First-principles data

| Compound | Case | Theory | Remark | Final-state energy relative to the isolated neutral site and gas-phase HF [eV] |
|---|---|---|---|---|
| ordinary near-interfacial Ge-Ge bond in atomistic model 2 of GeO2 on a Ge(001) substrate | 0.0 Å into the Ge from interface 1, total charge 0, reaction: Ge-Ge + HF → Ge-F + H-Ge | DFT (r2SCAN) | one path at one site in one model; may include a change elsewhere in the stack; the products have a lower arrangement; not checked against measurements | 0.34 |